First-principles data

| compound | space group | system | method | remark | result |
|---|---|---|---|---|---|
| MoOCl₃* + AlH₃* → AlH₃Cl* + MoOCl₂* on Mo(110) | - | - | harmonic transition-state theory on optB88-vdW//rev-vdW-DF2 | the same calculation in rev-vdW-DF2 missed its lab check on barriers; a bond is so stretched that an adsorbate may be little more than its pieces; only an estimate, as no saddle converged; further bonds break past the saddle | log10 of the reverse rate coefficient in s⁻¹ per surface site at 300 °C, for unit coverages of the reacting species 5.2 |
| gaseous Nb2Br10 | - | from the crystal with space group P-1, 1 formula unit per primitive cell | r2SCAN on an unrelaxed geometry taken from a crystal | - | energy of the S = 1 state relative to the S = 0 state 198 kJ/mol; energy of the S = 2 state relative to the S = 0 state 419 kJ/mol; energy of the S = 3 state relative to the S = 0 state 672 kJ/mol |
| perovskite-phase SrTiO₃ with 1 yttrium and 1 tantalum co-substituted for titanium in every 4 formula units | - | space group P1, fully optimized lattice, most stable atomic arrangement found | r2SCAN+rVV10 | not checked against measurements | mean distance between strontium and its coordinating neighbours 2.703 angstrom; shortest nearest-neighbour bond length at Sr sites 2.504 angstrom; effective coordination number of Sr 9.1; Δr_max(Sr) from the ideal site 0.20 angstrom; mean distance between titanium and its coordinating neighbours 1.932 angstrom; shortest nearest-neighbour bond length at Ti sites 1.850 angstrom |
| Pbcn Hf₀.₅Zr₀.₅O₂ (100) slab in vacuum (6 cation layers) | - | indexed on a 4.9 × 5.7 × 5.2 Å cell, Hf and Zr in alternate planes, in-plane lattice relaxed, with areas as cut, bare | r2SCAN+rVV10 | this method missed its lab check | expansion (+) or contraction (−) of the 1–2 cation layer spacing relative to bulk (numbering starts at the outermost layer, both faces averaged) -2.9 %; expansion (+) or contraction (−) of the 2–3 cation layer spacing relative to bulk (numbering starts at the outermost layer, both faces averaged) -2.6 %; expansion (+) or contraction (−) of the 3–4 cation layer spacing relative to bulk (numbering starts at the outermost layer, both faces averaged) -2.7 % |
| Si₀.₅Ge₀.₅(100)-(2×1):H (1 H per dimer atom) | - | reaction Si-H* + PCl3 → Si-Cl* + PHCl2, cell footprint 1.22 nm² | r2SCAN+rVV10 | not checked against measurements; one random arrangement of the alloy | reaction energy from the separated reactants to the adsorbed products -0.90 eV; reaction energy including product desorption, relative to the separated reactants -0.59 eV; E_des of the gaseous product 0.30 eV |
| diamond cubic Si | Fd3̄m, #227 | (Pt_Si + Hᵢ) complex, charge 0, spin 1/2, about Cs symmetry, nucleus: Pt with 1 H at 1.62 Å and 4 Si at 2.37 to 2.38 Å, part of the defect and with the most spin | DD-PBE0 on HSE06 geometries | transition-metal guests' couplings missed their lab check; the orbital term is left out, and may be large | ¹⁹⁵Pt dipolar hyperfine constant A_dip (A_∥ = A_iso + 2A_dip) 237 MHz |
| Ta_5 cluster adsorbed on Ru(0001) | - | best structure from the search, no reaction with the substrate | PBEsol | the same calculation in r2SCAN+rVV10 missed its lab check | per-atom dissociation energy of the supported cluster into isolated adatoms -0.09 eV; E_detach (one atom to an isolated adatom) -0.02 eV; ΔE per atom relative to bulk metal 0.40 eV; energy released per atom on forming the adsorbed cluster from free gas-phase atoms (positive if exothermic) 8.54 eV; energy required to break up into separate 3- and 2-atom clusters on the surface -0.02 eV |
| amorphous In-Ga-Zn oxide (In:Ga:Zn = 3:1:1) | - | O atom (bonded to 2 In, 1 Ga and 1 Zn; 3.83 Å from the defect) at an O vacancy holding one H (charge +1; as H on metal; the missing O was bonded to 3 In; nearest metals In at 2.1 Å, In at 2.1 Å, In at 2.1 Å, Ga at 3.5 Å and In at 3.8 Å) | LAK on r2SCAN geometries | such values missed their lab check; a learned potential made the glass | C_Q(¹⁷O) 2.43 MHz |
| substitution of NH₃ for H₂O in aqueous [Pd(NH₃)₂(H₂O)₂]²⁺ to form [Pd(NH₃)₃(H₂O)]²⁺ | - | - | r2SCAN-D4/SMD//B3LYP-D4 with no outer waters | the same calculation in ωB97M-V/SMD missed its lab check; the method's mean absolute error on like measurements is 8.8 log units | log stability constant (log₁₀ K) at 25 °C 12.0 |
| clean W(110) surface | - | reaction HfI4 → HfI3* + I* at a full inhibitor layer of (dimethylamino)trimethylsilane (bound by SiMe3(NMe2) → SiC5H14N* + ½ H2; 2.0 per nm²), lateral cell area 1.48 nm², under 10 Pa of gas | transition-state theory on optB88-vdW//r2SCAN+rVV10 | not checked against measurements; from a constrained structure, not a true saddle; the inhibitors move aside, over an unknown barrier; the rate leaves out the wait in a deeper state, so may be far too fast; the top may be a constrained point on the way into the layer; with estimated vibrations | log10 of the net turnover frequency in s⁻¹ at 150 °C, neglecting competing reactions 1.8; log10 of the net turnover frequency in s⁻¹ at 250 °C, neglecting competing reactions -1.3; log10 of the net turnover frequency in s⁻¹ at 350 °C, neglecting competing reactions -3.3 |
| monoclinic Ga₂O₃ | - | Fᵢ center, atoms exchanged with reservoirs of the pure elements | r2SCAN with HSE06 band edges | a lower state may be missing; not checked against measurements | formation energy (E_F = E_g/2) 0.19 eV; most stable charge state with the Fermi level at midgap -1 e |
| the gas-phase dissociation AlHMe⁻ → AlH⁻ + CH3 | - | - | ωB97M-V//ωB97X-D3(BJ) | not checked against measurements | dissociation energy (T = 0 K) 2.76 eV |
| dissociative electron ionisation of isolated Ti(NH₂) (products: Ti, NH₂⁺, 2 e⁻) | - | - | ωB97M-V//ωB97X-D3(BJ) | not checked against measurements; a ground state's spin is unsure | thermochemical reaction threshold ΔE(0 K) 14.38 eV |
| ZnSe | F-43m | intrinsic stacking fault on (111), under 3% tensile strain along the plane's normal, counting the work against that constant stress, repeated every 47 Å | HSE06 on r2SCAN geometries | not checked against measurements; a shift away from the gap comes only from the repetition | calculated decrease in band gap -0.001 eV; valence band maximum relative to that of the perfect crystal 0.005 eV; E_CBM − E_CBM(perfect crystal) 0.006 eV |
| amorphous In-Ga-Zn oxide (In:Ga:Zn = 5:1:6) | - | O atom (bonded to 2 In, 1 Ga and 1 Zn; 3.15 Å from the defect) at an O vacancy (charge 0; the missing O was bonded to 4 In; nearest metals In at 1.5 Å, In at 2.1 Å, In at 2.2 Å, In at 2.6 Å and Zn at 3.7 Å) | LAK on r2SCAN geometries | such values missed their lab check; a learned potential made the glass; the sign means little, as η is near 1 | C_Q(¹⁷O) -1.94 MHz |
| monoclinic HfO₂(001)/amorphous SiO₂ stack | - | O atom (bonded to 4 Hf at 2.10 to 2.45 Å; 2.4 Å from the defect's centre; 2.5 Å into the monoclinic HfO2 from the interface) at an O vacancy (charge +1; spin moment 1 μB; 1.5 Å into the monoclinic HfO2 from the interface) in a stack | HSE06 ΔSCF | atoms' shifts narrowly missed their lab check; one small model of the interface; the mean of any spin-split line | shift in the oxygen 1s binding energy from its average in the interior of the monoclinic HfO₂ in the structure without the defect 0.78 eV |
| GaN (P63mc) with O on 2.78% of the N sites (1.2×10²¹ cm⁻³) | - | periodic array of neutral dopants, at the undoped r2SCAN lattice, no spin-orbit coupling | TASK on r2SCAN geometries | not checked against measurements | rigid-band E_F − E_CBM of the pure host at equal electron concentration 1.325 eV; DOS at the Fermi level in the rigid-band approximation (undoped host, same electron density) 2e+21 per eV per cm³ |
| near-interface regular oxygen atom, a-HfO₂ on a-In₂O₃ | - | 0.5 Å into the amorphous In2O3 from interface 2, total charge +1, reaction: O-H → H on another O, sought towards the channel's middle | HSE06 + transition-state theory with a kT/h prefactor | one path at one site in one model; not checked against measurements | common logarithm of the forward rate coefficient in s⁻¹, with zero-point correction, at 125 °C 9.5; common logarithm of the forward rate coefficient in s⁻¹, with zero-point correction, at 400 °C 11.1 |
| neutral V atom interacting with a neutral Kr atom in vacuum | - | b = 0 trajectory on the lowest electronic state found, as a function of relative translational energy | scalar-relativistic ωB97M-V | not checked against measurements | distance of closest approach at 1000 eV 0.559 angstrom; distance of closest approach at 3000 eV 0.3872 angstrom |
| N loss from adsorbed HCN to give CH* and N* on β-Mo₂N(001) with Mo/N termination | - | - | optB88-vdW//rev-vdW-DF2 | not checked against measurements | energy of reaction with all species adsorbed separately -0.92 eV |
| initially clean Ge(100)-p(2×2) with buckled dimers after adsorption of 9.4 F atoms per nm² | - | reaction F(g) → F(surface), simulation cell with a 1.28 nm² cross-section parallel to the surface | rev-vdW-DF2//r2SCAN+rVV10 | r2SCAN+rVV10 missed its lab check on metals; a rebuilt layer, which a real surface needn't reach | mean energy change of the reaction on going from zero to this coverage -4.55 eV |
| the aqueous half-reaction [CeF6]²⁻ + e⁻ ⇌ [CeF6]³⁻ | - | - | PBE0-D3(BJ)/SMD//B3LYP-D4 with 12 explicit outer waters | the method's mean absolute error on like measurements is 0.19 V | E°_red (vs. SHE) 0.84 V |
| Pca2_1 Hf₀.₅Zr₀.₅O₂:(La,Ga) with 6.25% La and 6.25% Ga on the cation sublattice and 3.12% charge-compensating V_O on the O sublattice | - | fully relaxed, single Hf₁₄Zr₁₄La₂Ga₂O₆₂ SQS | HSE06 on r2SCAN+rVV10 geometries | not checked against measurements | calculated band gap (counting any defect levels) 5.0 eV |
| Mo(CH3C(CH2)(CH3)N)((CH3)3CN) adsorbed on Si-terminated Mo3Si(110) | - | - | rev-vdW-DF2 | - | smallest bond length between Mo of the adsorbate and Si of the surface 2.50 angstrom; minimum Mo(ads)-Mo(surf) bond distance 2.75 angstrom; smallest bond length between C of the adsorbate and Si of the surface 1.98 angstrom; smallest bond length between C of the adsorbate and Mo of the surface 2.54 angstrom; smallest bond length between H of the adsorbate and Mo of the surface 2.04 angstrom; smallest bond length between N of the adsorbate and Si of the surface 1.84 angstrom |
| 3C-SiC | - | Li_Si center, neutral defect with 3 unpaired electrons, concentration 1 × 10²⁰ cm⁻³ | PBEsol (partly with r2SCAN force constants) + T-matrix and Boltzmann transport | the same calculation in r2SCAN missed its lab check; leaves out scattering by the defect's spin or reorientation; may not be converged in the phonon mesh; the change in the bonds probably reaches beyond the atoms calculated; from a small supercell, whose images affect the defect strongly | thermal conductivity (lattice part, 200 K) 309 W m-1 K-1; thermal conductivity (lattice part, 400 K) 165 W m-1 K-1; thermal conductivity (lattice part, 600 K) 118 W m-1 K-1 |
| fluorinated α-Al₂O₃ (0001) surface with 15.3 bridging F/nm², after uptake of 0.7 HF/nm² | - | simulation cell with a 1.37 nm² cross-section parallel to the surface | r2SCAN+rVV10 | - | number of cleaved back bonds in the supercell 0.0 |
| tetragonal ZrH₂ | - | - | RPBE//rev-vdW-DF2 | not checked against measurements | harmonic ΔG of formation from Zr(s) + H₂(g) at 200 °C and 1 bar H₂ -0.227 eV/atom; harmonic ΔG of formation from Zr(s) + H₂(g) at 300 °C and 1 bar H₂ -0.177 eV/atom; harmonic ΔG of formation from Zr(s) + H₂(g) at 400 °C and 1 bar H₂ -0.127 eV/atom |
| gas-phase dissociative ionization e⁻ + RhCp(CO)(NCMe) → RhCp(CO) + MeCN⁺ + 2 e⁻ | - | NCMe: acetonitrile | B2GP-PLYP-D3(BJ)//ωB97X-D3(BJ) | not checked against measurements; a ground state's spin is unsure | thermochemical reaction threshold ΔE(0 K) 13.55 eV |
| HCHO adsorbed on the Co/Si-terminated CoSi(100) surface | - | - | detailed balance with unit sticking on r2SCAN+rVV10//rev-vdW-DF2 | the same calculation in rev-vdW-DF2 missed its lab check on binding energies; the slab's lower magnetic state isn't used | lg(k_des/s⁻¹) at T = 200 °C -0.4; lg(k_des/s⁻¹) at T = 300 °C 2.6; lg(k_des/s⁻¹) at T = 400 °C 4.7 |
| GeCl₄ on an a-SiO₂ surface with an OH density of 4.1 nm⁻² | - | molecularly adsorbed at 0.69 per nm² | HSE06-D3//r2SCAN+rVV10 | the same calculation in r2SCAN+rVV10 missed its lab check; one small patch, and a learned potential made the glass; the surface is metastable, as it has a lower form | electronic adsorption energy ΔE_ads, exothermic negative -0.80 eV |
| breaking of the silicon-silicon bond in SiH₂(OH)-SiH₂SiH₃ (a molecular model of silicon) by the OH⁻ ion in water | - | associative attack at 1 molar etchant, with 3 more water molecules included explicitly | LC-ωPBE-D3(BJ)/SMD//B3LYP-D4 | this method missed its lab check | ΔG‡(25 °C, largest rise from reactants or any earlier minimum) 50.1 kJ mol⁻¹; base-10 logarithm of the per-bond Eyring rate in s⁻¹ at 25 °C and an etchant concentration of 1 mol L⁻¹ 4.0 |
| gas-phase SiF₃I fragmenting into SiF₃ and atomic iodine | - | - | CCSD(T)//ωB97X-D3(BJ) | not checked against measurements | dissociation energy at 0 K 3.36 eV |